| Compound | Space group | Case | Theory | Remark | Result |
|---|---|---|---|---|---|
| Rh(111) with no preadsorbed species | - | band of the umbrella of CH3 bonded to In (2 modes per cell) at the reacting site after the step InMe3 → InMe2* + Me*, 1.0 nm² per periodic cell | rev-vdW-DF2 | not checked against measurements; the product may have lower forms | I_IR per cell (E ⊥ surface) 18 km/mol |
| half-reaction [GeF(OH)3(H2O)](aq) + 2 e⁻ ⇌ [GeOF(OH)]²⁻(aq) + 2 H2O | - | - | LC-ωPBE-D3(BJ)/SMD//B3LYP-D4 with no outer waters and a literature proton hydration energy | the same calculation in ωB97M-V/SMD missed its lab check; the method's mean absolute error on like measurements is 0.44 V | standard reduction potential vs. SHE -1.26 V |
| IrSi | Pnma | vacancy-mediated Ga diffusion, replacing silicon, paired with a silicon vacancy, b the shortest and c the longest axis | DFT-r2SCAN | not checked against measurements; activation energies built on it missed their lab check | migration energy along [010] 1.17 eV; upper bound on the migration barrier for three-dimensional diffusion 1.74 eV; E_saddle,max (solute hops) − E_min (solute–vacancy pair) 0.81 eV |
| H interstitial near the Al2O3/Al0.25Ga0.75N(0001) interface | - | z = 4.8 Å into the a-Al2O3 from interface 1, Al0.25Ga0.75N Ga face (0001) against amorphous Al2O3, coordination 1 O (q = +1) and 1 Al (q = -1) | TASK | one site in one model; a metastable level in HSE06; the H stays a proton, with its electrons on the stack's own atoms; the same calculation in HSE06 missed its lab check | energy of the 0/-1 transition level relative to the valence-band edge of Al0.25Ga0.75N 1.11 eV |
| Sb2Te3 | - | primary Te recoil, tetradymite structure, site with 6 Sb neighbours, 140 atoms, T = 0 K, r2SCAN+rVV10 lattice, knock-on along [0.09 0.91 -1 -0.23] at 41° to the closest bond direction, path passing 0.9 Å from the Te atom 4.3 Å ahead, one run, E_PKA = 17.2 eV | r2SCAN molecular dynamics | - | displacement of the primary knock-on atom from its lattice site at 7.4 fs 0.38 Å; displacement of the primary knock-on atom from its lattice site at 11.87 fs 0.60 Å; displacement of the primary knock-on atom from its lattice site at 16.41 fs 0.82 Å; displacement of the primary knock-on atom from its lattice site at 23.5 fs 1.16 Å; displacement of the primary knock-on atom from its lattice site at 36.8 fs 1.71 Å; displacement of the primary knock-on atom from its lattice site at 53.2 fs 2.25 Å |
| beta-N4Si3 | - | Si-on-N antisite next to a Mg substitutional on Si, charge -2, spin 1/2, on the N site with 3 Si at a mean 1.74 Å, about Cs symmetry, nucleus: Si with 4 N at 1.69 to 1.74 Å, 4.14 Å from the atom with the most spin, mean of 2 alike | DFT-HSE06 | the isotropic part lacks core polarization | smallest-magnitude principal value of the ²⁹Si hyperfine tensor -20.8 MHz; ²⁹Si principal hyperfine coupling constant (intermediate in magnitude) -20.9 MHz; silicon-29 hyperfine interaction along the principal axis of strongest coupling -26.2 MHz |
| Al3Pt2 | P-3m1 | freestanding 1.04 nm (0001) film, 10 atomic planes, both surfaces ending in Al 0.97 Å above the adjacent Pt plane as cut | RPBE on rescaled r2SCAN geometries | this method missed its lab check on elements' work functions | Φ 4.13 eV |
| missing O atom near the interface of noncrystalline Al2O3 with the β-Ga2O3(-201) surface | - | distance to interface 1 = 3.1 Å, in a-Al2O3, Al coordination number 3 | DFT-HSE06 | one site in one model; one charge is only metastable; a lower structure may be missing; this method missed its lab check | ε(+2/+1) above the β-Ga2O3 valence band maximum 5.17 eV; transition level below conduction band of β-Ga2O3 (+2/+1) -0.98 eV; ε(+2/+1) − E_VBM, a-Al2O3 4.49 eV; trap depth below the conduction band of amorphous Al2O3, +2/+1 transition 0.95 eV; ε(+2/0) above the β-Ga2O3 valence band maximum 4.73 eV; transition level below conduction band of β-Ga2O3 (+2/0) -0.54 eV |
| amorphous 1:3:6 indium-gallium-zinc oxide | - | O atom (bonded to 2 Ga and 1 Zn at 1.85 to 2.02 Å) (the lower in coupling of 2 such), defect-free, melt-quenched sample 5 | LAK on r2SCAN geometries | such values missed their lab check; a learned potential made the glass; the sign means little, as η is near 1 | ¹⁷O NMR quadrupolar coupling parameter C_Q 3.05 MHz |
| a single Co adatom on one layer of pseudomorphic Zn on Cu(100) | - | - | r2SCAN+rVV10 | this method missed its lab check on metal adatoms; the adatom is metastable, as it's lower once it enters or rearranges the surface; the adatom is partly embedded, or the surface buckles under it; the added element's arrangement is assumed | E_ad, free-atom reference (negative for exothermic adsorption) -3.542 eV |
| rearranged form of bare C54-TiSi2(001), after adsorbing 5.1 N per nm² | - | reaction N(g) → N(surface), 1.57 nm² cell | RPBE//r2SCAN+rVV10 | not checked against measurements; a rebuilt layer, which a real surface needn't reach | cumulative average reaction energy up to this coverage, starting from zero -6.05 eV |
| the reaction Al(C2H5)3* → Al(C2H5)2* + C2H5* on Al-terminated γ-TiAl(110) precovered with 8.8 CH3 per nm² | - | 1.37 nm² cell | harmonic transition-state theory on r2SCAN+rVV10//rev-vdW-DF2 | the same calculation in rev-vdW-DF2 missed its lab check on clean surfaces' barriers; the surface itself rearranges; the layer has a lower arrangement that the search missed; the search may have missed a lower arrangement of the layer; may include a further rebuilding of the surface; the layer is metastable; the slab's lower magnetic state isn't used; may be too fast, as any rise to the separated fragments isn't counted | decadic logarithm of the forward rate coefficient in s⁻¹ at 200 °C -3.9; decadic logarithm of the forward rate coefficient in s⁻¹ at 300 °C -1.4; decadic logarithm of the forward rate coefficient in s⁻¹ at 400 °C 0.3 |
| amorphous In-Zn mixed oxide with a molar In-to-Zn ratio of 5:1 | - | O atom (of a hydroxyl; neighbours In at 2.24 Å (which has 6 O), In at 2.27 Å (6 O), In at 2.33 Å (6 O); H at 1.007 Å; 1.01 Å from the defect) at interstitial H (charge +1; as a hydroxyl; nearest metals Zn at 2.2 Å, In at 2.5 Å, In at 2.5 Å, Zn at 2.7 Å and In at 2.8 Å), 1 eV broadening applied, energy calibrant: measured ZnO peak | LAK with a full core hole on r2SCAN geometries | not checked against measurements; a learned potential made the glass | maximum cross-section σ_max of the 1st of 3 O K-edge absorption peaks 0.92 Mb; σ_peak (O K-edge, 2nd of 3 peaks) 1.02 Mb; O K-edge XANES intensity at the top of peak 3 of 3 (as a cross section) 1.19 Mb |
| Y atom occupying an Ta site in amorphous Ru37Ta37N26 | - | site average | RPBE on r2SCAN geometries | not checked against measurements; a learned potential made the glass; only 2 sites gave a value | formation energy of the substitutional atom, bulk Y and Ta references -0.03 eV |
| amorphous Ga-Zn oxide (Ga:Zn = 1:5) | - | O atom (bonded to 1 Ga and 3 Zn at 1.83 to 2.44 Å), defect-free, quenched sample 7 | r2SCAN with semicore states | such values missed their lab check; a learned potential made the glass | ¹⁷O NMR quadrupolar coupling parameter C_Q 3.51 MHz |
| zinc-blende GaAs | F-43m | N on As's site next to Se on As's site, charge 0, spin 1/2, about Cs symmetry, nucleus: Ga with 4 As at 2.45 to 2.47 Å, 4.31 Å from the atom with the most spin, mean of 2 alike | r2SCAN on HSE06 geometries | this charge is never the stable one; the cell is far too small for this state | net spin within the atom's Voronoi cell 0.022 electrons |
| amorphous Ga-Zn oxide (Ga:Zn = 1:1) | - | O atom (neighbours Ga at 1.79 Å (which has 4 O), Zn at 1.96 Å (4 O), Zn at 1.98 Å (3 O); 2.68 Å from the defect) at an O vacancy holding one H (charge 0; as H on metal; the missing O was bonded to 1 Ga and 3 Zn; nearest metals Zn at 1.9 Å, Zn at 2.1 Å, Ga at 2.1 Å, Zn at 3.0 Å and Ga at 3.3 Å) | LAK on r2SCAN geometries | a learned potential made the glass; the structure isn't a minimum in HSE06; it may ionize in a larger cell; this form is never the stable one in HSE06 | s contribution to the local spin moment in the PAW sphere 0.004 electrons; p-electron spin moment of the atom within its PAW sphere 0.021 electrons |
| bare cubic zinc-blende ZnS(110) | - | etch step *Zn + *SH + HBr(g) → *Zn-Br + H2S(g) (HBr turning SH into H2S; once the site has reacted with 1 HBr), 1.22 nm² slab cell | RPBE//r2SCAN+rVV10 | not checked against measurements; a higher saddle may lie on the way; a lower path may exist; the barrier may be largely the molecule's release from another site; the saddle may be that of another motion | activation energy from the adsorbed state 0.72 eV; transition-state energy relative to the separated reactants 0.63 eV; reverse barrier from the adsorbed products 1.27 eV; max_(i<j) (E_j − E_i) along the reaction path, including desorption 0.72 eV |
| amorphous 4:1:1 indium-gallium-zinc oxide | - | Zn atom (neighbours O at 1.87, 1.94, 1.98 and 2.01 Å; nearest metal In at 3.05 Å; 2.19 Å from the defect) at an O vacancy (charge +2; the missing O was bonded to 2 In, 1 Ga and 1 Zn; nearest metals Zn at 2.2 Å, Ga at 2.3 Å, In at 2.5 Å, In at 2.5 Å and Ga at 3.2 Å) | LAK ΔSCF on r2SCAN geometries | not checked against measurements; a learned potential made the glass; includes a lasting rearrangement of the glass; without the cell's charged background, about 0.2 eV higher per unit of positive charge | XPS chemical shift ΔE_b of the Zn 2p level relative to its mean in the defect-free film -0.09 eV |
| B diffusion along the (11-23)[1-100] symmetric tilt grain boundary in hcp Ru | - | - | DFT-PBEsol | the same calculation in r2SCAN missed its lab check | energy of B in the substitutional position above its ground-state configuration there 1.42 eV; energy of interstitial B above the most favourable B configuration there 0.00 eV |
| SiH3Cl* → SiH2Cl* + H* on CoSi2(111), Si-terminated, 1.8 PF3 nm⁻² precoverage | - | slab cell with a surface area of 1.12 nm² | harmonic transition-state theory on optB88-vdW//rev-vdW-DF2 | the same calculation in rev-vdW-DF2 missed its lab check on clean surfaces' barriers; the saddle is mainly another motion than the bond's breaking; DFT didn't follow the whole path | decadic logarithm of the forward rate coefficient in s⁻¹ at 200 °C 6.3; decadic logarithm of the forward rate coefficient in s⁻¹ at 300 °C 7.4; decadic logarithm of the forward rate coefficient in s⁻¹ at 400 °C 8.2; log₁₀(k_−1/s⁻¹), reverse step, per site with θ = 1 for each reacting adsorbate, T = 300 °C 2.7 |
| B3 AlAs | - | As vacancy defect next to a Be substitutional on Al, most stable geometry for each charge state | DD-r2SCAN | not checked against measurements | V_rel (q = 0) -21.2 Å3; strain derivative of the formation energy in charge state 0 under tensile biaxial strain in the (001) plane 108 meV/%; minimum ∂E_form/∂ε over orientations, uniaxial tension along [110] with lateral relaxation, charge state 0 19 meV/%; strain derivative of the defect formation energy for uniaxial stress along [110] (tensile strain positive), charge state 0, maximum over defect orientations 87 meV/% |
| perovskite BaTiO3 with 2 La for Ba and 2 Ga for Ti in 8 formula units | - | one quasi-random cell, stress-free, space group Cm, pseudocubic axes a ≤ b ≤ c | r2SCAN+rVV10 | not checked against measurements; includes local shifts around the defects | average polar displacement of Ti along a 0.034 Å; average polar displacement of Ti along b 0.058 Å; avg. Ti polar shift ∥ c 0.058 Å |
| CW2 | P-31m | Ge substitutional on C, lowest-energy inequivalent site, rich limits bounded by the elemental phases or spontaneous vacancy formation, competing compounds not considered | RPBE on r2SCAN geometries | not checked against measurements | defect formation energy of dissolved Ge, W-rich chemical potentials, bulk Ge reference 4.59 eV; defect formation energy of dissolved Ge, C-rich chemical potentials, bulk Ge reference 4.70 eV |